Relaxed structures from a DFT study of As on Ge's site at the 90° Shockley partial in Ge (Fd-3m)

They can include metastable forms and reference structures, such as a clean host or a free molecule. Learned potentials proposed many of the starting structures, and made any amorphous part.

The defect in the dipole's cell (AsGe575, net moment 1 μB), relaxed in r2SCAN:
576
Lattice="19.6666 -19.7399 -0.006 21.9507 19.7399 -0.0039 0 0 16.0607" pbc="T T T"
Ge 17.185 -13.56 0.04
Ge 24.105 -13.558 0.037
Ge 19.497 -12.738 0.032
Ge 26.372 -12.688 0.028
Ge 12.455 -10.285 0.03
Ge 14.793 -9.451 -0.005
Ge 10.132 -6.041 0.047
Ge 32.076 6.039 0.038
Ge 34.407 6.949 0.042
Ge 27.414 9.458 -0.001
Ge 22.747 10.284 -0.005
Ge 29.754 10.289 0.029
Ge 15.838 12.708 0.032
Ge 22.714 12.745 0.036
Ge 18.107 13.569 0.037
Ge 25.025 13.568 0.045
Ge 21.938 -16.855 0.093
Ge 17.287 -16.022 0.08
Ge 7.8 -6.946 0.052
Ge 10.12 -3.518 0.07
Ge 33.153 -2.995 0.109
Ge 5.278 -2.868 0.11
Ge 36.93 2.876 0.091
Ge 9.039 3.03 0.114
Ge 32.084 3.514 0.052
Ge 4.54 3.729 0.096
Ge 18 16.02 0.091
Ge 24.922 16.029 0.088
Ge 20.272 16.867 0.09
Ge 39.63 -0.411 0.172
Ge 2.59 0.424 0.191
Ge 37.275 0.416 0.23
Ge 4.944 -0.408 0.261
Ge 32.691 -0.614 0.492
Ge 9.488 0.652 0.545
Ge 30.335 -0.639 1.533
Ge 11.861 0.669 1.493
Ge 16.443 -0.415 1.769
Ge 23.382 -0.404 1.847
Ge 18.802 0.414 1.837
Ge 25.735 0.427 1.796
Ge 29.774 -10.224 1.94
Ge 32.086 -7.089 1.939
Ge 25.225 -6.989 1.945
Ge 20.663 -6.163 1.945
Ge 27.524 -6.182 1.925
Ge 20.774 -3.701 1.906
Ge 27.585 -3.744 1.889
Ge 13.729 -3.629 1.899
Ge 29.893 -3.024 1.874
Ge 16.132 -2.864 1.895
Ge 23.106 -2.857 1.898
Ge 19.097 2.866 1.895
Ge 26.068 2.875 1.902
Ge 12.306 3.05 1.865
Ge 28.471 3.644 1.908
Ge 21.429 3.709 1.908
Ge 14.619 3.755 1.88
Ge 14.678 6.195 1.923
Ge 21.542 6.171 1.947
Ge 16.977 7.001 1.943
Ge 10.12 7.102 1.939
Ge 12.431 10.237 1.945
Ge 20.663 -13.562 2.046
Ge 15.996 -12.746 2.042
Ge 22.956 -12.731 2.037
Ge 15.971 -10.273 2.006
Ge 22.916 -10.276 1.994
Ge 18.3 -9.455 1.994
Ge 11.289 -9.424 2.039
Ge 25.206 -9.433 1.983
Ge 18.333 -6.99 1.953
Ge 11.304 -6.913 2.042
Ge 34.355 -6.24 2.038
Ge 13.663 -6.115 1.957
Ge 28.542 6.127 1.963
Ge 7.85 6.258 2.047
Ge 30.905 6.916 2.035
Ge 23.872 6.998 1.957
Ge 16.999 9.448 1.983
Ge 30.921 9.428 2.037
Ge 23.908 9.463 1.998
Ge 19.292 10.286 1.995
Ge 26.237 10.282 2.01
Ge 19.254 12.741 2.04
Ge 26.213 12.754 2.047
Ge 21.547 13.572 2.048
Ge 18.48 -16.849 2.096
Ge 20.771 -16.019 2.091
Ge 13.671 -13.588 2.059
Ge 6.588 -6.145 2.065
Ge 34.303 -3.809 2.096
Ge 6.508 -3.67 2.104
Ge 36.524 -2.88 2.102
Ge 8.827 -2.768 2.117
Ge 33.38 2.774 2.098
Ge 5.688 2.897 2.115
Ge 35.698 3.677 2.087
Ge 7.91 3.826 2.11
Ge 21.437 16.028 2.092
Ge 23.729 16.858 2.102
Ge 1.476 -0.417 2.19
Ge 40.745 0.428 2.174
Ge 36.16 -0.429 2.259
Ge 6.054 0.445 2.293
Ge 33.777 0.33 2.438
Ge 8.433 -0.324 2.481
Ge 12.927 -0.311 3.576
Ge 29.262 0.323 3.61
Ge 26.867 -0.411 3.774
Ge 15.324 0.425 3.751
Ge 28.628 -9.441 3.949
Ge 28.629 -7.022 3.934
Ge 30.943 -6.315 3.932
Ge 24.113 -6.145 3.948
Ge 30.95 -3.914 3.899
Ge 17.282 -3.699 3.91
Ge 24.217 -3.687 3.91
Ge 19.642 -2.874 3.911
Ge 26.533 -2.858 3.888
Ge 12.559 -2.761 3.898
Ge 19.919 -0.419 3.853
Ge 22.268 0.428 3.859
Ge 29.642 2.773 3.905
Ge 15.668 2.872 3.88
Ge 22.562 2.883 3.912
Ge 17.985 3.699 3.905
Ge 24.921 3.709 3.915
Ge 11.258 3.934 3.897
Ge 18.09 6.159 3.947
Ge 11.261 6.335 3.934
Ge 13.576 7.037 3.934
Ge 19.498 -12.737 4.047
Ge 26.372 -12.688 4.043
Ge 12.455 -10.283 4.045
Ge 19.463 -10.275 4.007
Ge 26.338 -10.254 3.995
Ge 14.794 -9.449 4.01
Ge 21.773 -9.446 3.996
Ge 14.824 -6.965 3.97
Ge 21.804 -6.986 3.958
Ge 17.178 -6.165 3.956
Ge 25.028 6.175 3.96
Ge 20.401 6.995 3.958
Ge 27.381 6.976 3.974
Ge 13.579 9.456 3.954
Ge 20.434 9.456 3.998
Ge 27.414 9.459 4.014
Ge 15.868 10.268 3.996
Ge 22.745 10.285 4.009
Ge 29.754 10.289 4.044
Ge 15.838 12.702 4.044
Ge 22.712 12.746 4.05
Ge 21.938 -16.855 4.107
Ge 17.289 -16.02 4.095
Ge 17.186 -13.558 4.055
Ge 24.105 -13.558 4.051
Ge 7.8 -6.946 4.067
Ge 10.132 -6.041 4.062
Ge 10.12 -3.518 4.085
Ge 33.169 -3.004 4.118
Ge 5.275 -2.869 4.125
Ge 36.933 2.879 4.106
Ge 9.039 3.03 4.13
Ge 32.086 3.525 4.07
Ge 4.54 3.73 4.111
Ge 32.076 6.047 4.055
Ge 34.408 6.952 4.057
Ge 18.105 13.57 4.052
Ge 25.024 13.568 4.06
Ge 18.007 16.022 4.104
Ge 24.918 16.029 4.103
Ge 20.276 16.867 4.109
Ge 39.633 -0.411 4.187
Ge 2.592 0.424 4.203
Ge 37.279 0.42 4.243
Ge 4.944 -0.408 4.275
Ge 32.716 -0.623 4.526
Ge 9.488 0.652 4.56
Ge 30.354 -0.639 5.542
Ge 11.861 0.668 5.508
Ge 16.442 -0.414 5.784
Ge 25.754 0.424 5.806
Ge 32.086 -7.086 5.949
Ge 27.527 -6.179 5.937
Ge 20.777 -3.7 5.923
Ge 27.59 -3.739 5.902
Ge 13.729 -3.629 5.914
Ge 29.9 -3.023 5.88
Ge 16.131 -2.864 5.91
Ge 23.11 -2.856 5.916
Ge 23.394 -0.403 5.859
Ge 18.8 0.415 5.852
Ge 19.096 2.867 5.909
Ge 26.073 2.874 5.916
Ge 12.306 3.05 5.88
Ge 28.475 3.641 5.92
Ge 21.429 3.71 5.922
Ge 14.619 3.755 5.895
Ge 14.678 6.195 5.937
Ge 15.972 -10.271 6.022
Ge 22.917 -10.275 6.009
Ge 29.775 -10.223 5.954
Ge 18.301 -9.454 6.009
Ge 25.208 -9.431 5.998
Ge 18.335 -6.988 5.969
Ge 25.228 -6.986 5.96
Ge 20.664 -6.161 5.961
Ge 34.356 -6.242 6.05
Ge 13.663 -6.115 5.973
Ge 28.544 6.125 5.977
Ge 21.542 6.172 5.962
Ge 16.978 6.999 5.96
Ge 23.872 6.999 5.972
Ge 10.12 7.103 5.954
Ge 17 9.445 5.999
Ge 23.908 9.464 6.012
Ge 12.431 10.239 5.959
Ge 19.292 10.285 6.011
Ge 26.237 10.282 6.025
Ge 18.482 -16.847 6.111
Ge 20.773 -16.017 6.106
Ge 13.672 -13.585 6.074
Ge 20.665 -13.561 6.061
Ge 15.998 -12.744 6.058
Ge 22.957 -12.73 6.053
Ge 11.289 -9.423 6.055
Ge 11.304 -6.912 6.058
Ge 6.588 -6.145 6.08
Ge 34.306 -3.812 6.112
Ge 6.508 -3.67 6.118
Ge 36.528 -2.88 6.116
Ge 8.827 -2.768 6.131
Ge 33.383 2.78 6.114
Ge 5.688 2.897 6.129
Ge 35.702 3.681 6.101
Ge 7.91 3.826 6.125
Ge 7.85 6.258 6.062
Ge 30.904 6.92 6.052
Ge 30.92 9.43 6.053
Ge 19.255 12.74 6.052
Ge 26.213 12.755 6.062
Ge 21.548 13.572 6.063
Ge 21.437 16.027 6.11
Ge 23.729 16.858 6.119
Ge 1.481 -0.417 6.202
Ge 40.754 0.431 6.185
Ge 36.174 -0.428 6.274
Ge 6.053 0.445 6.307
Ge 8.432 -0.324 6.496
Ge 33.797 0.34 6.461
Ge 12.926 -0.311 7.592
Ge 29.282 0.32 7.632
Ge 26.882 -0.41 7.79
Ge 15.323 0.425 7.766
Ge 28.629 -7.021 7.948
Ge 30.943 -6.314 7.943
Ge 30.949 -3.912 7.91
Ge 17.281 -3.699 7.924
Ge 24.226 -3.685 7.928
Ge 19.641 -2.873 7.925
Ge 26.547 -2.856 7.906
Ge 12.558 -2.761 7.913
Ge 19.922 -0.418 7.865
Ge 22.274 0.428 7.87
Ge 29.645 2.773 7.919
Ge 15.668 2.871 7.895
Ge 22.563 2.883 7.926
Ge 17.986 3.697 7.92
Ge 24.923 3.708 7.929
Ge 11.257 3.934 7.913
Ge 11.261 6.336 7.949
Ge 13.577 7.036 7.949
Ge 19.465 -10.274 8.022
Ge 26.339 -10.253 8.01
Ge 14.794 -9.449 8.025
Ge 21.775 -9.444 8.012
Ge 28.629 -9.44 7.964
Ge 14.824 -6.964 7.985
Ge 21.806 -6.984 7.973
Ge 17.178 -6.165 7.971
Ge 24.117 -6.143 7.963
Ge 18.091 6.156 7.962
Ge 25.028 6.174 7.974
Ge 20.402 6.995 7.974
Ge 27.382 6.974 7.988
Ge 13.579 9.455 7.967
Ge 20.436 9.455 8.013
Ge 27.414 9.458 8.028
Ge 15.869 10.265 8.013
Ge 22.746 10.284 8.024
Ge 21.939 -16.854 8.122
Ge 17.292 -16.018 8.11
Ge 17.188 -13.557 8.071
Ge 24.106 -13.557 8.067
Ge 19.5 -12.735 8.062
Ge 26.372 -12.687 8.058
Ge 12.455 -10.282 8.061
Ge 7.8 -6.945 8.082
Ge 10.131 -6.041 8.078
Ge 10.119 -3.518 8.1
Ge 33.162 -2.993 8.124
Ge 5.278 -2.868 8.14
Ge 36.936 2.881 8.121
Ge 9.039 3.03 8.145
Ge 32.087 3.526 8.085
Ge 4.541 3.73 8.126
Ge 32.077 6.048 8.071
Ge 34.409 6.953 8.073
Ge 29.753 10.29 8.059
Ge 15.841 12.702 8.053
Ge 22.714 12.746 8.064
Ge 18.109 13.567 8.068
Ge 25.025 13.568 8.075
Ge 18.002 16.017 8.119
Ge 24.922 16.029 8.118
Ge 20.274 16.866 8.127
Ge 39.647 -0.41 8.197
Ge 2.592 0.425 8.218
Ge 37.301 0.424 8.249
Ge 4.945 -0.408 8.29
Ge 32.726 -0.611 8.538
Ge 9.487 0.652 8.576
Ge 11.86 0.668 9.524
Ge 30.372 -0.616 9.584
Ge 16.443 -0.414 9.799
Ge 25.757 0.424 9.819
Ge 20.775 -3.699 9.936
Ge 27.601 -3.737 9.927
Ge 13.728 -3.629 9.929
Ge 29.915 -3.001 9.889
Ge 16.131 -2.864 9.925
Ge 23.108 -2.855 9.929
Ge 23.396 -0.403 9.872
Ge 18.802 0.414 9.865
Ge 19.097 2.867 9.924
Ge 26.073 2.874 9.93
Ge 12.306 3.049 9.895
Ge 28.475 3.64 9.934
Ge 21.43 3.709 9.937
Ge 14.619 3.755 9.911
Ge 15.972 -10.272 10.037
Ge 22.919 -10.273 10.024
Ge 29.774 -10.223 9.969
Ge 18.301 -9.454 10.024
Ge 25.21 -9.429 10.013
Ge 32.081 -7.093 9.958
Ge 18.334 -6.988 9.983
Ge 25.23 -6.984 9.976
Ge 20.664 -6.161 9.975
Ge 27.532 -6.176 9.953
Ge 13.662 -6.115 9.988
Ge 28.544 6.124 9.992
Ge 14.678 6.194 9.952
Ge 21.542 6.171 9.977
Ge 16.979 6.997 9.975
Ge 23.872 6.998 9.987
Ge 10.12 7.102 9.969
Ge 17.003 9.442 10.014
Ge 23.908 9.463 10.027
Ge 12.431 10.232 9.974
Ge 19.294 10.283 10.026
Ge 26.238 10.281 10.04
Ge 18.483 -16.847 10.126
Ge 20.774 -16.017 10.121
Ge 13.672 -13.586 10.089
Ge 20.666 -13.56 10.076
Ge 15.998 -12.745 10.073
Ge 22.958 -12.729 10.068
Ge 11.289 -9.423 10.07
Ge 11.304 -6.913 10.073
Ge 34.357 -6.272 10.073
Ge 6.588 -6.145 10.096
Ge 34.327 -3.839 10.084
Ge 6.508 -3.67 10.134
Ge 36.541 -2.876 10.143
Ge 8.827 -2.768 10.147
Ge 33.384 2.777 10.129
Ge 5.688 2.897 10.145
Ge 35.703 3.68 10.117
Ge 7.91 3.826 10.14
Ge 7.85 6.258 10.078
Ge 30.904 6.92 10.067
Ge 30.92 9.43 10.067
Ge 19.259 12.738 10.067
Ge 26.214 12.754 10.077
Ge 21.551 13.571 10.079
Ge 21.444 16.027 10.123
Ge 23.734 16.859 10.133
Ge 1.482 -0.416 10.219
Ge 40.754 0.431 10.203
Ge 36.203 -0.423 10.278
Ge 6.052 0.445 10.323
Ge 8.431 -0.324 10.512
Ge 33.839 0.337 10.458
Ge 12.926 -0.311 11.607
Ge 29.262 0.323 11.659
Ge 26.868 -0.408 11.812
Ge 15.324 0.425 11.781
Ge 30.931 -3.911 11.937
Ge 17.281 -3.699 11.939
Ge 24.219 -3.686 11.94
Ge 19.641 -2.873 11.939
Ge 26.536 -2.855 11.92
Ge 12.558 -2.761 11.928
Ge 19.921 -0.418 11.879
Ge 22.273 0.428 11.884
Ge 29.636 2.775 11.938
Ge 15.668 2.871 11.91
Ge 22.563 2.882 11.941
Ge 17.986 3.697 11.935
Ge 24.923 3.708 11.943
Ge 11.257 3.933 11.928
Ge 19.464 -10.274 12.037
Ge 26.344 -10.247 12.025
Ge 14.794 -9.45 12.04
Ge 21.774 -9.445 12.027
Ge 28.636 -9.433 11.98
Ge 14.824 -6.965 12
Ge 21.804 -6.985 11.988
Ge 28.635 -7.009 11.966
Ge 30.963 -6.322 11.965
Ge 17.177 -6.166 11.986
Ge 24.114 -6.144 11.978
Ge 18.092 6.156 11.978
Ge 25.028 6.174 11.99
Ge 11.261 6.335 11.964
Ge 13.577 7.035 11.964
Ge 20.402 6.994 11.989
Ge 27.382 6.974 12.004
Ge 13.579 9.454 11.984
Ge 20.436 9.454 12.029
Ge 27.414 9.458 12.043
Ge 15.872 10.258 12.028
Ge 22.747 10.283 12.04
Ge 21.939 -16.853 12.138
Ge 17.292 -16.018 12.126
Ge 17.188 -13.558 12.086
Ge 24.108 -13.554 12.082
Ge 19.499 -12.736 12.077
Ge 26.375 -12.683 12.073
Ge 12.455 -10.284 12.076
Ge 7.8 -6.946 12.098
Ge 10.132 -6.041 12.093
Ge 10.12 -3.518 12.115
As 33.191 -3.008 12.144
Ge 36.935 2.881 12.136
Ge 32.081 3.523 12.097
Ge 4.542 3.732 12.142
Ge 32.076 6.046 12.085
Ge 34.408 6.95 12.088
Ge 29.754 10.289 12.075
Ge 15.848 12.691 12.076
Ge 22.714 12.745 12.081
Ge 18.113 13.563 12.083
Ge 25.025 13.568 12.091
Ge 18.02 16.012 12.136
Ge 24.922 16.029 12.134
Ge 20.286 16.868 12.139
Ge 5.278 -2.868 12.156
Ge 39.644 -0.41 12.216
Ge 2.591 0.425 12.236
Ge 9.039 3.03 12.16
Ge 4.944 -0.408 12.307
Ge 37.296 0.424 12.272
Ge 32.68 -0.578 12.516
Ge 9.487 0.651 12.591
Ge 11.861 0.668 13.539
Ge 30.333 -0.625 13.616
Ge 16.444 -0.414 13.814
Ge 25.742 0.425 13.838
Ge 27.591 -3.742 13.93
Ge 13.729 -3.629 13.944
Ge 29.905 -3.011 13.933
Ge 16.131 -2.864 13.94
Ge 23.105 -2.857 13.944
Ge 23.386 -0.404 13.889
Ge 18.802 0.414 13.88
Ge 19.097 2.866 13.94
Ge 26.069 2.874 13.947
Ge 12.306 3.049 13.91
Ge 14.619 3.755 13.926
Ge 22.917 -10.275 14.039
Ge 29.774 -10.223 13.986
Ge 18.299 -9.456 14.039
Ge 25.208 -9.432 14.028
Ge 32.081 -7.094 13.991
Ge 18.333 -6.99 13.998
Ge 25.227 -6.987 13.99
Ge 20.662 -6.163 13.991
Ge 27.527 -6.18 13.971
Ge 13.662 -6.115 14.003
Ge 20.773 -3.701 13.952
Ge 28.471 3.642 13.953
Ge 21.43 3.709 13.952
Ge 28.543 6.126 14.008
Ge 14.678 6.194 13.968
Ge 21.542 6.171 13.992
Ge 16.979 6.997 13.991
Ge 23.873 6.997 14.002
Ge 10.12 7.102 13.984
Ge 17.002 9.442 14.032
Ge 23.908 9.463 14.043
Ge 12.432 10.231 13.991
Ge 19.294 10.283 14.042
Ge 18.482 -16.848 14.142
Ge 20.773 -16.018 14.137
Ge 13.669 -13.592 14.104
Ge 20.664 -13.561 14.091
Ge 15.995 -12.749 14.088
Ge 22.957 -12.73 14.083
Ge 15.97 -10.275 14.052
Ge 11.289 -9.424 14.085
Ge 11.304 -6.913 14.088
Ge 34.353 -6.259 14.074
Ge 6.588 -6.145 14.111
Ge 36.541 -2.871 14.134
Ge 33.375 2.762 14.134
Ge 35.695 3.671 14.13
Ge 7.85 6.258 14.093
Ge 30.904 6.917 14.083
Ge 30.92 9.428 14.083
Ge 26.238 10.281 14.056
Ge 19.258 12.738 14.087
Ge 26.214 12.754 14.093
Ge 21.55 13.571 14.094
Ge 21.443 16.027 14.141
Ge 23.733 16.859 14.149
Ge 34.323 -3.826 14.178
Ge 6.509 -3.67 14.15
Ge 8.827 -2.768 14.162
Ge 1.478 -0.416 14.237
Ge 40.749 0.429 14.222
Ge 5.689 2.897 14.16
Ge 7.91 3.826 14.155
Ge 36.176 -0.423 14.292
Ge 6.053 0.445 14.339
Ge 8.432 -0.324 14.528
Ge 33.793 0.315 14.483
Ge 12.927 -0.311 15.622
Ge 29.229 0.329 15.675
Ge 26.847 -0.411 15.831
Ge 15.325 0.425 15.796
Ge 26.537 -2.859 15.933
Ge 12.559 -2.761 15.944
Ge 19.919 -0.419 15.896
Ge 22.269 0.428 15.902
Ge 15.668 2.871 15.925
Ge 11.257 3.934 15.943
Ge 26.338 -10.255 16.041
Ge 21.773 -9.447 16.042
Ge 28.627 -9.443 15.996
Ge 14.824 -6.966 16.015
Ge 21.803 -6.987 16.003
Ge 28.626 -7.025 15.982
Ge 30.94 -6.321 15.985
Ge 17.177 -6.166 16.001
Ge 24.113 -6.146 15.993
Ge 30.944 -3.921 15.956
Ge 17.281 -3.699 15.954
Ge 24.219 -3.689 15.953
Ge 19.64 -2.874 15.955
Ge 29.634 2.774 15.955
Ge 22.561 2.882 15.957
Ge 17.987 3.696 15.951
Ge 24.921 3.709 15.96
Ge 18.092 6.156 15.994
Ge 25.028 6.175 16.006
Ge 11.261 6.336 15.98
Ge 13.577 7.036 15.98
Ge 20.402 6.994 16.004
Ge 27.381 6.975 16.02
Ge 13.579 9.455 16.001
Ge 20.436 9.455 16.045
Ge 15.867 10.27 16.04
Ge 19.462 -10.276 16.052
